{"formula": "tetragonal BiIn", "sg": "P4/nmm, No. 129", "case": "conduction electrons", "xc": "r²SCAN + spin-orbit coupling", "remark": "The undoped crystal's own electrons and holes change the coefficient by 10 μV/K or more up to 10²⁰ per cm³ at 300 K, up to 10²¹ at 600 K and up to 10²¹ at 900 K, and the second set's often at heavier doping and lower temperature too. Those values, of which some even have their sign reversed, hang on the overlap, and on giving electrons and holes the same relaxation time. r2SCAN can close a real gap. HSE06 gives these bands no gap", "thermopower S with 1e+18 carriers/cm³ at 900 K [μV/K]": 37, "thermopower S with 1e+19 carriers/cm³ at 900 K [μV/K]": 36, "thermopower S with 1e+20 carriers/cm³ at 900 K [μV/K]": 26, "thermopower S with 1e+21 carriers/cm³ at 900 K [μV/K]": -63}
{"formula": "orthorhombic Bi2O3", "sg": "Pbcn, No. 60", "case": "conduction electrons", "xc": "r²SCAN + spin-orbit coupling", "thermopower S with 1e+18 carriers/cm³ at 900 K [μV/K]": -585, "thermopower S with 1e+19 carriers/cm³ at 900 K [μV/K]": -388, "thermopower S with 1e+20 carriers/cm³ at 900 K [μV/K]": -199, "thermopower S with 1e+21 carriers/cm³ at 900 K [μV/K]": -63}
{"formula": "monoclinic Al3LaO6", "sg": "C2/c, No. 15", "case": "positive charge carriers (holes)", "xc": "r²SCAN + spin-orbit coupling", "thermopower S with 1e+18 carriers/cm³ at 900 K [μV/K]": 789, "thermopower S with 1e+19 carriers/cm³ at 900 K [μV/K]": 591, "thermopower S with 1e+20 carriers/cm³ at 900 K [μV/K]": 393, "thermopower S with 1e+21 carriers/cm³ at 900 K [μV/K]": 199}
{"formula": "triclinic C4H7N8NaO3", "sg": "P-1, No. 2", "case": "conduction electrons", "xc": "HSE06 + spin-orbit coupling", "thermopower S with 1e+18 carriers/cm³ at 900 K [μV/K]": -761, "thermopower S with 1e+19 carriers/cm³ at 900 K [μV/K]": -563, "thermopower S with 1e+20 carriers/cm³ at 900 K [μV/K]": -364, "thermopower S with 1e+21 carriers/cm³ at 900 K [μV/K]": -166}
{"formula": "cubic Al3InAs4", "sg": "P-43m, No. 215", "case": "conduction electrons", "xc": "HSE06 + spin-orbit coupling", "thermopower S with 1e+18 carriers/cm³ at 900 K [μV/K]": -648, "thermopower S with 1e+19 carriers/cm³ at 900 K [μV/K]": -451, "thermopower S with 1e+20 carriers/cm³ at 900 K [μV/K]": -261, "thermopower S with 1e+21 carriers/cm³ at 900 K [μV/K]": -115}
{"formula": "triclinic CaS2O3·6H2O", "sg": "P-1, No. 2", "case": "conduction electrons", "xc": "r²SCAN + spin-orbit coupling", "thermopower S with 1e+18 carriers/cm³ at 900 K [μV/K]": -674, "thermopower S with 1e+19 carriers/cm³ at 900 K [μV/K]": -476, "thermopower S with 1e+20 carriers/cm³ at 900 K [μV/K]": -282, "thermopower S with 1e+21 carriers/cm³ at 900 K [μV/K]": -107}
{"formula": "monoclinic Sb2S3", "sg": "C2/m, No. 12", "case": "positive charge carriers (holes)", "xc": "r²SCAN + spin-orbit coupling", "remark": "The undoped crystal's own electrons and holes change the coefficient by 10 μV/K or more up to 10¹⁸ per cm³ at 900 K, and the second set's often at heavier doping and lower temperature too. Those values hang on the gap, and on giving electrons and holes the same relaxation time. r2SCAN usually makes a gap too narrow. HSE06 gives these bands a gap of 1.55 eV", "thermopower S with 1e+18 carriers/cm³ at 900 K [μV/K]": 685, "thermopower S with 1e+19 carriers/cm³ at 900 K [μV/K]": 504, "thermopower S with 1e+20 carriers/cm³ at 900 K [μV/K]": 310, "thermopower S with 1e+21 carriers/cm³ at 900 K [μV/K]": 137}
{"formula": "Dy(OH)2Cl", "sg": "P21/m", "case": "holes", "xc": "HSE", "thermopower S with 1e+18 carriers/cm³ at 900 K [μV/K]": 769, "thermopower S with 1e+19 carriers/cm³ at 900 K [μV/K]": 570, "thermopower S with 1e+20 carriers/cm³ at 900 K [μV/K]": 374, "thermopower S with 1e+21 carriers/cm³ at 900 K [μV/K]": 192}